{"formula": "HfS2", "sg": "No. 164", "case": "mode I cleavage on (0001), 1T, interplanar spacing at the cut 3.00 Å, S outermost on both halves", "xc": "r2SCAN+rVV10", "cleavage stress σ at an opening of 0.15 Å (unrelaxed) [GPa]": 0.79, "cleavage stress σ at an opening of 0.3 Å (unrelaxed) [GPa]": 1.24, "cleavage stress σ at an opening of 0.45 Å (unrelaxed) [GPa]": 1.45, "cleavage stress σ at an opening of 0.6 Å (unrelaxed) [GPa]": 1.52, "cleavage stress σ at an opening of 0.65 Å (unrelaxed) [GPa]": 1.51, "cleavage stress σ at an opening of 0.8 Å (unrelaxed) [GPa]": 1.48}
{"formula": "substitutional Zr at a top-layer Si site of the Si-terminated PtSi(011) surface", "case": "b < a < c setting", "xc": "rev-vdW-DF2", "remark": "this method missed its lab check on pure metals", "ΔE_sub (Zr from Zr(s), Si to Si(s)) [eV]": 0.15, "impurity segregation energy, E(this site) − E(same site type 5.1 Å deep) [eV]": -0.16}
{"formula": "an N dangling bond (backed by three Ga) near the interface of Al2SiO5 on GaN(0001)", "case": "1.1 Å into the GaN from interface 2, the N face, (000-1), of GaN against Al2SiO5, total charge +1, reaction: among the atoms of N-H + H on an anion, a step that breaks N-H and O-H and forms N-H and O-H", "xc": "r2SCAN + transition-state theory with a kT/h prefactor", "remark": "one path at one site in one model; a more direct path may be much lower; not checked against measurements", "log10 kr (s⁻¹, ZPE-corrected, T = 125 °C)": -7.6, "log10 kr (s⁻¹, ZPE-corrected, T = 400 °C)": 1.0}
{"formula": "splitting of surface-bound Si3H8 into surface-bound SiH3SiHSiH3 and H on the Ni/Si-terminated (111) face of NiSi already carrying 6.9 adsorbed chlorine atoms per square nanometer", "case": "simulation cell of 1.16 nm² in the surface plane", "xc": "r2SCAN+rVV10//rev-vdW-DF2", "remark": "not checked against measurements; an adsorbed state may be short-lived; the layer rearranges into a higher form than its reference, and a lower one may exist", "surface reaction energy ΔE, each adsorbate in its own cell [eV]": -0.19}
{"formula": "initially clean TiN(100) in which N is replaced by 3 Cl, 2.8 per square nanometre", "case": "recoil ejection of Cl from the surface, single trajectory, Cl bonded to 3 Ti atoms of the slab and 1.02 Å lower than the highest atom, given 5.088 eV of kinetic energy along the outward normal, 0.71 nm² supercell, T = 0 K", "xc": "r2SCAN molecular dynamics", "remark": "the fragment may still share charge with the slab where its flight was stopped", "net potential-energy increase ΔEp after 9.98 fs [eV]": 0.54, "net potential-energy increase ΔEp after 21.4 fs [eV]": 1.52, "net potential-energy increase ΔEp after 34.53 fs [eV]": 2.42, "net potential-energy increase ΔEp after 47.16 fs [eV]": 3.02, "net potential-energy increase ΔEp after 63.93 fs [eV]": 3.53, "net potential-energy increase ΔEp after 83.58 fs [eV]": 3.81}
{"formula": "rutile (TiO2)", "case": "Ni_Ti, overall spin moment 1 μB when the defect charge is -1, 2 μB when it is -2", "xc": "DD-r2SCAN + one-dimensional multiphonon theory with HSE06 coupling", "remark": "depends on the cell's size; the host also self-traps holes; other routes probably dominate; such values missed their lab check badly, and real capture can be far faster", "direct multiphonon hole capture cross-section at 300 K, charge state -2 [cm²]": 2.3e-18}
{"formula": "amorphous In-Zn oxide (In:Zn = 5:1)", "case": "In atom (bonded to 6 O; 3.60 Å from the defect) at interstitial H (charge -1; as H on metal; nearest metals In at 1.8 Å, In at 1.9 Å, In at 2.1 Å, Zn at 3.1 Å and In at 3.4 Å)", "xc": "HSE06 on r2SCAN geometries", "remark": "such values missed their lab check, which had only other elements; a learned potential made the glass; the structure isn't a minimum in HSE06; usually not the lowest form at this charge", "quadrupole coupling constant C_Q of ¹¹⁵In [MHz]": 92}
{"formula": "uncovered (110) face of molybdenum", "case": "band of the symmetric Co-C stretch of CH bonded to two C and Co (one mode per cell) at the reacting site after the step CoCp(CO)2 → Co(C5H5)(CO)* + CO*, lateral cell size 1.1 nm²", "xc": "GGA-PBEsol", "remark": "such values missed their lab check in r2SCAN+rVV10; the product may have lower forms", "harmonic wavenumber [1/cm]": 409}
{"formula": "the gas-phase oxidative addition MoI4 + N2H4 → Mo(NH2)2I4", "xc": "r2SCAN-D4//ωB97X-D3(BJ)", "remark": "the same calculation in ωB97M-V missed its lab check on activation energies; a lower saddle may exist", "enthalpy of the transition state at 298 K relative to the separated reactants for step 1 of 2 on the triplet pathway [kJ mol⁻¹]": -53.0}
{"formula": "monoclinic HfO2", "sg": "P21/c", "case": "W on Hf's site next to a vacancy of Hf, charge -1, spin 1/2, about C1 symmetry, nucleus: O with 3 Hf at 2.05 to 2.15 Å, 2.57 Å from the atom with the most spin", "xc": "HSE", "remark": "this charge is never the stable one", "smallest-magnitude principal value of the ¹⁷O hyperfine tensor [MHz]": -2.47, "¹⁷O HFC principal value Aii (second largest in magnitude) [MHz]": -2.85, "largest-magnitude principal value of the ¹⁷O hyperfine tensor [MHz]": -35.9, "core-polarisation term of the isotropic ¹⁷O HFCC [MHz]": 9.14}
{"formula": "bilayer of a-HfO2 on top of a-In3GaZn2O8", "case": "In atom (bonded to 5 O at 2.09 to 2.25 Å; 2.4 Å from the defect's centre; 0.5 Å into the amorphous In3GaZn2O8 from the interface) at an O vacancy with added 2 H (charge +4; 2.1 Å into the amorphous In3GaZn2O8 from the interface) in a stack", "xc": "r2SCAN ΔSCF on HSE06 geometries", "remark": "atoms' shifts narrowly missed their lab check; one small model of the interface; includes a wider rearrangement of the stack; the passivant doesn't stay bonded at the defect", "defect-induced shift in the In 3d binding energy of the same atom [eV]": 1.35}
{"formula": "HfSi2", "sg": "No. 63", "case": "freestanding 1.18 nm thick membrane with (110) surface orientation, made, 20 atomic planes thick, silicon outermost on each side, initially 0.38 Å from the silicon plane beneath, conduction along [1-10] at 300 K", "xc": "PBEsol + non-self-consistent spin-orbit coupling on rescaled r2SCAN geometries", "remark": "not checked against measurements", "ballistic conductance per width G/W at -0.2 eV relative to the Fermi level [G₀/nm]": 2.97, "ballistic conductance per width G/W at -0.1 eV relative to the Fermi level [G₀/nm]": 2.91, "ballistic conductance per width G/W at +0.1 eV relative to the Fermi level [G₀/nm]": 3.58, "ballistic conductance per width G/W at +0.2 eV relative to the Fermi level [G₀/nm]": 3.01}
{"formula": "rhombohedral LaAlO3", "sg": "R-3c", "case": "interstitial H next to interstitial H, charge 0, Ci symmetry", "xc": "r²SCAN", "d(H–H) at the defect [Å]": 0.754, "net integrated spin magnetization [Bohr magnetons]": 0}
{"formula": "hydroxylated hexagonal La2O3(0001), with 10.0 OH per nm²", "case": "adsorbed product of the step O-Hf(NMe2)3* + H2O → O-Hf(NMe2)2(OH)* + HNMe2 (earlier: Hf(NMe2)4 binds at O-H and loses NMe2 as HNMe2), coverage 0.83 per nm²", "xc": "r2SCAN on r2SCAN+rVV10 geometries", "remark": "one of several forms of this termination; the surface is metastable, as it has a lower form; the product may have lower forms", "vacuum-level shift upon adsorption (vs. the adsorbate-free surface) [eV]": 0.78}
{"formula": "In-Ga-O in the amorphous phase (In:Ga at. ratio 1:5)", "case": "O atom (bonded to 3 Ga; to 2 Ga without the defect; 3.86 Å from the defect) at interstitial H (charge -1; as a hydroxyl; nearest metals Ga at 2.3 Å, Ga at 2.7 Å, Ga at 2.7 Å, Ga at 2.7 Å and In at 2.8 Å)", "xc": "r²SCAN", "remark": "not checked against measurements; a learned potential made the glass; metals trap two of the electrons, and in HSE06 such forms are almost never as stable as charge +1; includes a lasting rearrangement of the glass; without the cell's charged background, about 0.2 eV higher per unit of positive charge; with the core hole its sign may differ", "initial-state O 1s core-level shift (CLS) from the mean O binding energy in the defect-free film [eV]": 0.03, "initial-state ΔBE(O 1s) vs. the same atom without the defect [eV]": 0.43}
{"formula": "interstitial oxygen near the interface of an Al2O3 layer on As-terminated In0.5Ga0.5As(001)", "case": "0.4 Å into the In0.5Ga0.5As from interface 1, the upper As-terminated (001) face of In0.5Ga0.5As against Al2O3, bonded to 3 Al at charge 0, bonded to 3 Al at charge -2, Fermi level at the VBM of In0.5Ga0.5As, against O2 molecules", "xc": "HSE", "remark": "one site in one model; the defect moves or rebonds away from this site; not checked against measurements", "formation energy of the defect with charge q = 0 [eV]": -2.80}